DFT results

* underdense amorphous InGaZnO₄ of density 5.24 g/cm³, In atom (bonded to 5 O; 3.26 Å from the defect) at interstitial H (charge -1; as a hydroxyl; nearest metals Ga at 2.5 Å, In at 2.6 Å, In at 2.9 Å, Ga at 2.9 Å and In at 3.0 Å): LAK on r2SCAN geometries (remark: such values missed their lab check, which had only other elements; a learned potential made the glass; metals trap two of the electrons, and in HSE06 such forms are almost never as stable as charge +1; includes a lasting rearrangement of the glass) ¹¹⁵In nuclear quadrupole coupling constant (C_Q) 140 MHz
* a-In–Ga–Zn–O with cation ratio In:Ga:Zn = 3:1:1, In atom (bonded to 6 O; to 5 O without the defect; 2.79 Å from the defect) at interstitial H (charge +1; as a hydroxyl; nearest metals In at 2.5 Å, Zn at 2.6 Å, In at 2.8 Å, In at 2.8 Å and Zn at 2.8 Å): HSE06 on r2SCAN geometries (remark: such values missed their lab check, which had only other elements; a learned potential made the glass; includes a lasting rearrangement of the glass; the sign means little, as η is near 1) ¹¹⁵In nuclear quadrupole coupling constant (C_Q) -113 MHz
* a-In–Ga–Zn–O with cation ratio In:Ga:Zn = 2:2:1, In atom (neighbours O at 2.15, 2.18, 2.18, 2.18 and 2.31 Å; H at 1.89 Å; nearest metal Ga at 3.02 Å; 1.89 Å from the defect) at interstitial H (charge -1; as H on metal; nearest metals In at 1.9 Å, In at 1.9 Å, Zn at 3.0 Å, Ga at 3.3 Å and In at 3.4 Å): HSE06 on r2SCAN geometries (remark: such values missed their lab check, which had only other elements; a learned potential made the glass; usually not the lowest form at this charge) ¹¹⁵In nuclear quadrupole coupling constant (C_Q) 107 MHz, EFG tensor asymmetry 0.29
* amorphous indium gallium oxide with an atomic In:Ga ratio of 1:1, In atom (bonded to 6 O; 2.73 Å from the defect) at interstitial H (charge -1; as a hydroxyl; nearest metals Ga at 2.6 Å, In at 2.6 Å, In at 2.6 Å, In at 2.7 Å and In at 3.2 Å): HSE06 on r2SCAN geometries (remark: such values missed their lab check, which had only other elements; a learned potential made the glass; it may ionize in a larger cell; metals trap two of the electrons, and in HSE06 such forms are almost never as stable as charge +1) ¹¹⁵In nuclear quadrupole coupling constant (C_Q) -103 MHz
* a-In–Ga–Zn–O with cation ratio In:Ga:Zn = 2:3:1, In atom (with a share of the trapped electrons; neighbours O at 2.32, 2.38 and 2.38 Å; nearest metal In at 3.21 Å; 2.25 Å from the defect) at an O vacancy holding one H (charge -1; as H on metal; the missing O was bonded to 2 In and 1 Ga; nearest metals Ga at 1.8 Å, In at 2.2 Å, In at 2.2 Å, Ga at 3.4 Å and In at 3.5 Å): LAK on r2SCAN geometries (remark: such values missed their lab check, which had only other elements; a learned potential made the glass; it may ionize in a larger cell; metals trap two of the electrons, and in HSE06 such forms are almost never as stable as charge +1; includes a lasting rearrangement of the glass) ¹¹⁵In nuclear quadrupole coupling constant (C_Q) -228 MHz, EFG tensor asymmetry 0.26
* a-In–Ga–Zn–O with cation ratio In:Ga:Zn = 4:1:1, In atom (bonded to 5 O; 2.65 Å from the defect) at interstitial H (charge +1; as a hydroxyl; nearest metals Zn at 2.5 Å, In at 2.6 Å, Ga at 2.6 Å, In at 2.7 Å and In at 3.0 Å): LAK on r2SCAN geometries (remark: such values missed their lab check, which had only other elements; a learned potential made the glass) ¹¹⁵In nuclear quadrupole coupling constant (C_Q) -361 MHz
* a-In–Ga–Zn–O with cation ratio In:Ga:Zn = 4:2:3, In atom (bonded to 5 O; to 6 O without the defect; 2.47 Å from the defect) at an O vacancy holding two H (charge +2; as one H on metal and a hydroxyl; the missing O was bonded to 3 In; nearest metals In at 2.1 Å, In at 2.5 Å, Zn at 2.8 Å, In at 2.9 Å and Zn at 3.4 Å): HSE06 on r2SCAN geometries (remark: such values missed their lab check, which had only other elements; a learned potential made the glass) ¹¹⁵In nuclear quadrupole coupling constant (C_Q) 288 MHz
* a-In–Ga–Zn–O with cation ratio In:Ga:Zn = 2:1:1, In atom (bonded to 6 O at 2.15 to 2.27 Å), defect-free, melt-quenched sample 7: LAK on r2SCAN geometries (remark: such values missed their lab check, which had only other elements; a learned potential made the glass) ¹¹⁵In nuclear quadrupole coupling constant (C_Q) -139 MHz
* amorphous indium zinc oxide with an atomic In:Zn ratio of 5:1, In atom (bonded to 6 O; 3.71 Å from the defect) at an O vacancy (charge 0; the missing O was bonded to 1 In and 2 Zn; nearest metals In at 1.7 Å, Zn at 1.7 Å, Zn at 2.6 Å, In at 3.5 Å and In at 3.6 Å): LAK on r2SCAN geometries (remark: such values missed their lab check, which had only other elements; a learned potential made the glass; the sign means little, as η is near 1) ¹¹⁵In nuclear quadrupole coupling constant (C_Q) -257 MHz
* a-In–Ga–Zn–O with cation ratio In:Ga:Zn = 3:1:2, In atom (bonded to 5 O; 3.86 Å from the defect) at an O vacancy holding two H (charge +2; as one H on metal and a hydroxyl; the missing O was bonded to 2 In and 1 Ga; nearest metals In at 2.1 Å, In at 2.4 Å, Ga at 2.4 Å, Ga at 3.2 Å and Zn at 3.5 Å): LAK on r2SCAN geometries (remark: such values missed their lab check, which had only other elements; a learned potential made the glass) ¹¹⁵In nuclear quadrupole coupling constant (C_Q) 147 MHz
* amorphous indium zinc oxide with an atomic In:Zn ratio of 1:1, In atom (bonded to 5 O and 1 H; to 6 O without the defect; 2.20 Å from the defect) at interstitial H (charge -1; as H on metal; nearest metals Zn at 1.7 Å, Zn at 1.8 Å, In at 2.2 Å, Zn at 3.3 Å and Zn at 3.3 Å): DFT-r2SCAN (remark: such values missed their lab check, which had only other elements; a learned potential made the glass; usually not the lowest form at this charge; includes a lasting rearrangement of the glass) ¹¹⁵In nuclear quadrupole coupling constant (C_Q) 61 MHz, EFG tensor asymmetry 0.01
* a-In–Ga–Zn–O with cation ratio In:Ga:Zn = 10:1:1, In atom (with a share of the trapped electrons; neighbours O at 2.08, 2.13, 2.20 and 2.24 Å; nearest metal Zn at 2.85 Å; 2.09 Å from the defect) at an O vacancy (charge 0; the missing O was bonded to 3 In; nearest metals In at 2.0 Å, In at 2.1 Å, In at 2.3 Å, In at 2.9 Å and Zn at 3.2 Å): HSE06 on r2SCAN geometries (remark: such values missed their lab check, which had only other elements; a learned potential made the glass; it may ionize in a larger cell) ¹¹⁵In nuclear quadrupole coupling constant (C_Q) -100 MHz, EFG tensor asymmetry 0.46
* a-In–Ga–Zn–O with cation ratio In:Ga:Zn = 1:2:1, In atom (bonded to 4 O and 1 H; to 6 O without the defect; 1.81 Å from the defect) at an O vacancy holding one H (charge -1; as H on metal; the missing O was bonded to 1 In, 1 Ga and 1 Zn; nearest metals In at 2.0 Å, Zn at 2.1 Å, Ga at 2.6 Å, Ga at 3.2 Å and Zn at 3.5 Å): LAK on r2SCAN geometries (remark: such values missed their lab check, which had only other elements; a learned potential made the glass; metals trap two of the electrons, and in HSE06 such forms are almost never as stable as charge +1; includes a lasting rearrangement of the glass) ¹¹⁵In nuclear quadrupole coupling constant (C_Q) 212 MHz
* a-In–Ga–Zn–O with cation ratio In:Ga:Zn = 2:1:2, In atom (with a share of the trapped electrons; neighbours O at 2.08, 2.12, 2.25 and 2.31 Å; nearest metal In at 2.93 Å; 2.76 Å from the defect) at interstitial H (charge -1; as a hydroxyl; nearest metals Zn at 2.4 Å, Ga at 2.5 Å, Ga at 2.6 Å, In at 2.8 Å and Ga at 2.8 Å): HSE06 on r2SCAN geometries (remark: such values missed their lab check, which had only other elements; a learned potential made the glass; the structure isn't a minimum in HSE06; it may ionize in a larger cell; metals trap two of the electrons, and in HSE06 such forms are almost never as stable as charge +1; includes a lasting rearrangement of the glass; the sign means little, as η is near 1) ¹¹⁵In nuclear quadrupole coupling constant (C_Q) 220 MHz, EFG tensor asymmetry 0.84
* In₂O₃ with an amorphous structure, In atom (neighbours O at 2.08, 2.09, 2.14, 2.18 and 2.20 Å; nearest metal In at 3.16 Å; 2.32 Å from the defect) at an O vacancy (charge +2; the missing O was bonded to 4 In; nearest metals In at 2.3 Å, In at 2.5 Å, In at 2.5 Å, In at 2.6 Å and In at 3.1 Å): HSE06 on r2SCAN geometries (remark: such values missed their lab check, which had only other elements; a learned potential made the glass) ¹¹⁵In nuclear quadrupole coupling constant (C_Q) -217 MHz, EFG tensor asymmetry 0.60